First-principles data

| Compound | Space group | System | Theory | Result |
|---|---|---|---|---|
| C₁₀H₆Ga₂F₄N₄ | C2/m | under uniaxial strain of +3% in the [001] direction | PET-OMAD-S+D3(BJ) (machine-learned potential) | ΔE vs. the undeformed cell 0.304 meV per atom; uniaxial tensile stress (negative in compression) 0.211 GPa |
| Zr₄RuAlC₂ | P-6m2 | - | PET-MAD-S 1.6 (machine-learned potential) | arithmetic mean of the Voigt and Reuss shear moduli 86.25 GPa; Hill Young's modulus EH 214.5 GPa; elastic stiffness coefficient c11 280.7 GPa; elastic stiffness coefficient c12 71.73 GPa; elastic stiffness coefficient c13 75.13 GPa; elastic stiffness coefficient c33 249.4 GPa |